Computed values

Calculations on Na3NbO4 (trisodium niobate) (R3m) with r²SCAN (remark: without LO-TO splitting) yield a highest optical phonon frequency at Γ of 787 cm^-1.
With r2SCAN+rVV10, we obtain for vacancy-ordered double perovskite cesium hexaiodohafnate (remark: without LO-TO splitting) a highest optical phonon frequency at Γ of 154 cm^-1.
With r²SCAN, we obtain for ZrV2O6Br2 (P-3m1) (remark: without LO-TO splitting) a highest optical phonon frequency at Γ of 993 cm^-1.
With r²SCAN, we obtain for lanthanum stannate pyrochlore (remark: without LO-TO splitting) a highest optical phonon frequency at Γ of 686 cm^-1.